First-principles data

Ru₅Nb₂GeB₂ (space group P4/mbm); r2SCAN meta-GGA; optical dielectric constant (real part, 633 nm): 18; imaginary permittivity ε″ at 633 nm: 28
Zn₃MgSr₂Si₄ (space group P4̄m2); r2SCAN meta-GGA; optical dielectric constant (real part, 633 nm): 11; imaginary permittivity ε″ at 633 nm: 15
Zr6Ni7Al16 (space group Fm-3m); r2SCAN meta-GGA; optical dielectric constant (real part, 633 nm): 4.4; imaginary permittivity ε″ at 633 nm: 27
TbNiAl2 (space group Cmcm); r2SCAN meta-GGA; optical dielectric constant (real part, 633 nm): -0.58; imaginary permittivity ε″ at 633 nm: 19
MgZrTa (space group Cmme); r2SCAN meta-GGA; optical dielectric constant (real part, 633 nm): -11; imaginary permittivity ε″ at 633 nm: 21
InZnAu₄Y₂ (space group P4/mmm); r2SCAN meta-GGA; optical dielectric constant (real part, 633 nm): -17; imaginary permittivity ε″ at 633 nm: 11
Sn₄Au₆Ba (space group P6̄); r2SCAN meta-GGA; optical dielectric constant (real part, 633 nm): -12; imaginary permittivity ε″ at 633 nm: 19
Ga₅ZnCa₆ (space group Cmmm); r2SCAN meta-GGA; optical dielectric constant (real part, 633 nm): -10; imaginary permittivity ε″ at 633 nm: 12
Al₃ZnIr₄ (space group Pmmm); r2SCAN meta-GGA; optical dielectric constant (real part, 633 nm): 2.3; imaginary permittivity ε″ at 633 nm: 15
Ga₂Pt₄HfY (space group P6̄m2); r2SCAN meta-GGA; optical dielectric constant (real part, 633 nm): 1.4; imaginary permittivity ε″ at 633 nm: 14
BiSc₆As₂S₃ (space group C2/m); r2SCAN meta-GGA; optical dielectric constant (real part, 633 nm): 5.2; imaginary permittivity ε″ at 633 nm: 8.6
OsLiO₄ (space group P2/c); r2SCAN meta-GGA; optical dielectric constant (real part, 633 nm): 4.9; imaginary permittivity ε″ at 633 nm: 0.15